DFT results

According to r²SCAN, the 60 Ga atoms in amorphous ternary oxide containing indium and gallium in a mole ratio of 1 to 5 (no defects, quench #6) (remark: not checked against measurements; a learned potential made the glass) has a mean initial-state ΔEB(Ga 1s) for the 41 sites with Ga–O coordination number 4 (zero at the mean of all Ga sites) of -0.02 eV and a mean initial-state ΔEB(Ga 1s) for the 19 sites with Ga–O coordination number 5 (zero at the mean of all Ga sites) of 0.05 eV.